When GaAs (space group F-43m) doped with 6.9×10²⁰ cm⁻³ S occupying 3.12% of the As sublattice (neutral dopants in a periodic supercell, undoped r2SCAN lattice parameters, without SOC) is calculated with TASK on r²SCAN geometries (remark: not checked against measurements), the energy of the L valley above the CBM (undoped) is 0.337 eV and the change in L-valley energy upon doping, measured from the conduction band edge is 0.107 eV.
We ran HSE on W-for-B substitution in a suspended h-BN monolayer (remark: depends on the cell's size; not checked against measurements) and found that its E_f(q = 0) relative to bcc W and α-B is 7.85 eV.
We ran ωB97M-V//r²SCAN+rVV10 on (cyclopentadienyl)trimethoxohafnium adsorbed on a full inhibitor layer of acetylacetone (enol) (bound by Hacac + NH2* → C5H7O2* + NH3; 3.4 per nm²), less one molecule per cell, on amorphous Si3N4 film surface with NH2 and NH site densities of 4.3 and 4.3 nm⁻², respectively (1.16 nm² periodic slab model) (remark: not checked against measurements; one patch of a glass that a learned potential made; the slab has a lower form) and found that its molecular adsorption energy, E(surface + molecule) − E(surface) − E(molecule) is -0.84 eV.
When tetrakis(tert-butoxo)hafnium adsorbed on a full inhibitor layer of (dimethylamino)trimethylsilane (bound by SiMe3(NMe2) + H* → SiC3H9* + C2H7N; 2.8 per nm²), less one molecule per cell, on amorphous SiO2 with 4.1 OH per nm² (1.45 nm² cell) is calculated with transition-state theory on HSE06-D3(BJ)//r²SCAN+rVV10 (remark: not checked against measurements; one patch of a glass that a learned potential made; the slab has a lower form; with estimated vibrations), the Arrhenius activation energy for molecular desorption (250 °C) is 0.89 eV, the log10[k_des,mol (s⁻¹)] at 150 °C is 10.2 and the log10[k_des,mol (s⁻¹)] at 250 °C is 12.2.
When wz-GaN:Ca,Ta with 25% Ca and 12.5% Ta as percentages of all cation sites (unstressed, disorder represented by a single Ga30Ca12Ta6N48 quasirandom cell) is calculated with r²SCAN+rVV10, the average Born effective charge of Ga perpendicular to the c axis is 2.78 e, the average Born effective charge of Ga, ∥ c is 2.72 e, the average Born effective charge of Ta perpendicular to the c axis is 3.82 e, the average Born effective charge of Ta, ∥ c is 3.88 e, the average Born effective charge of Ca perpendicular to the c axis is 2.14 e and the average Born effective charge of Ca, ∥ c is 2.32 e.
When Pca2₁ HfO2 with 6.25% Ti on the cation sites ((001)-oriented film at -2% epitaxial strain, biaxial, one Hf30Ti2O64 special quasirandom structure, uniform switching in which polar layers become spacers and vice versa) is calculated with r²SCAN+rVV10 (remark: this method missed its lab check; real films switch at far lower fields), the forward intrinsic coercive field (maximum-slope estimate from the switching path) is 20.4 MV/cm and the ideal coercive field from the steepest point of the switching energy profile, backward is 20.4 MV/cm.
We ran B2GP-PLYP-D3(BJ)//ωB97X-D3(BJ) on the gas-phase dissociative ionization e⁻ + InCl3(NMe3) → InCl3 + NMe3⁺ + 2 e⁻ (remark: not checked against measurements) and found that its thermochemical threshold Eth(0 K) is 9.38 eV.
We ran r²SCAN+rVV10 on a free-standing (101) film of 8 cation layers cut from polar orthorhombic (Pca21) Hf0.5Zr0.5O2 (polar axis c, Hf and Zr in alternate planes, in-plane lattice relaxed, with areas as cut, with 1 × (OH⁻ added on the positive face and H⁺ added on the negative face) per 37 Å² cell) (remark: not checked against measurements) and found that its bond length averaged over cation layer 1 counting inward from the face toward which the polarization points is 2.067 angstrom, its bond length averaged over cation layer 2 counting inward from the face toward which the polarization points is 2.166 angstrom, its bond length averaged over cation layer 3 counting inward from the face toward which the polarization points is 2.147 angstrom, its bond length averaged over cation layer 4 counting inward from the face toward which the polarization points is 2.136 angstrom, its bond length averaged over cation layer 5 counting inward from the face toward which the polarization points is 2.134 angstrom and its bond length averaged over cation layer 6 counting inward from the face toward which the polarization points is 2.133 angstrom.
We ran r²SCAN on an O atom (bonded to 1 In and 2 Ga; to 1 In, 1 Ga and 1 Zn without the defect; 2.71 Å from the defect) at interstitial H (charge -1; as H on metal; nearest metals Zn at 1.7 Å, In at 1.9 Å, Zn at 2.6 Å, Zn at 3.4 Å and Ga at 3.4 Å) in am-InGaZnO4 (remark: not checked against measurements; a learned potential made the glass; usually not the lowest form at this charge; without the cell's charged background, about 0.2 eV higher per unit of positive charge; with the core hole its sign may differ) and found that its initial-state O 1s binding energy relative to the average for oxygen in the defect-free film is -0.25 eV and its initial-state contribution to the O 1s binding energy shift, referenced to the same atom with no defect present is 0.11 eV.
When an isolated neutral Cd–Hg atom pair (lowest state found, head-on (180° c.m. scattering), c.m. energies) is calculated with scalar-relativistic CCSD(T) (remark: not checked against measurements), the distance of closest approach at 1 eV is 2.420 angstrom, the distance of closest approach at 3 eV is 2.145 angstrom, the distance of closest approach at 10 eV is 1.847 angstrom, the distance of closest approach at 30 eV is 1.579 angstrom, the distance of closest approach at 100 eV is 1.285 angstrom and the distance of closest approach at 300 eV is 1.019 angstrom.
We ran GGA-PBEsol on TaNiTe2 (space group Pmna, #53) (r2SCAN-relaxed structure, c < b < a) (remark: without dispersion, so weakly bound layers or chains may lie too far apart) and found that its G/A (ballistic) across (001) is 0.321 ×10¹⁵ S/m², its G/A (ballistic) across (100) is 0.121 ×10¹⁵ S/m², its G/A (ballistic) across (010) is 0.0840 ×10¹⁵ S/m², its G/A (ballistic) across (110) is 0.114 ×10¹⁵ S/m², its G/A (ballistic) across (101) is 0.274 ×10¹⁵ S/m² and its G/A (ballistic) across (011) is 0.267 ×10¹⁵ S/m².
When an O atom (bonded to 3 In and 1 Ga at 1.88 to 2.32 Å) in amorphous oxide with a metal composition of In:Ga:Zn = 2:2:1 (pristine, quenched model 4) is calculated with r²SCAN with semicore states (remark: such values missed their lab check; a learned potential made the glass; the sign means little, as η is near 1), the nuclear quadrupole coupling constant C_Q of ¹⁷O is 3.36 MHz.
When antipolar orthorhombic (Pbca) ZrO2 with Ti on 6.25% of the cation sites (clamped to the polar phase's (001) plane at -3% biaxial strain, in its own lowest orientation, one quasi-random Zr30Ti2O64 cell) is calculated with r²SCAN+rVV10, the mean atomic charge of Ti from Bader analysis is 2.35 e, the mean atomic charge of Zr from Bader analysis is 2.69 e and the mean atomic charge of O from Bader analysis is -1.33 e.
We ran CCSD(T)//ωB97X-D3(BJ) on the reaction TeO(OH)(g) + e⁻ → Te(OH)(g) + O⁻(g) (remark: not checked against measurements) and found that its thermochemical threshold Eth(0 K) is 2.46 eV.
We ran r²SCAN molecular dynamics on one impact of a neutral 15 eV He atom on clean W(100) (incident along the normal, on a line that passes 1.41 Å from W at the top and 1.74 Å from W at the top, slab at 0 K) (remark: one trajectory, not a mean) and found that its max. He depth relative to the highest host atom (positive below, negative above) is 0.55 angstrom, its distance of closest approach between the projectile and any W atom is 1.17 angstrom and its largest kinetic energy acquired by a recoiling W atom of the target is 1.10 eV.
When isolated Cu_ad on Ta(110) (biaxial tension, ε = 1.5%) is calculated with r²SCAN+rVV10 (remark: this method missed its lab check on metal adatoms), the E_ads (vs. isolated atom, negative = bound) is -4.096 eV.